[HSE06 on r2SCAN geometries] InGaZnO₄ with an amorphous structure, O atom (bonded to 2 In and 2 Ga at 1.86 to 2.34 Å), defect-free, quenched sample 5 (remark: such values missed their lab check; a learned potential made the glass): ¹⁷O NMR quadrupolar coupling parameter C_Q = 3.36 MHz